| compound | space group | theory | mean Bader basin volume (Hg) [Å³] | mean Bader basin volume (Pd) [Å³] | mean Bader basin volume (S) [Å³] |
|---|---|---|---|---|---|
| HgPdS$_2$ | C2/c, No. 15 | r²SCAN+rVV10 | 25.7 | 19.6 | 24.9 |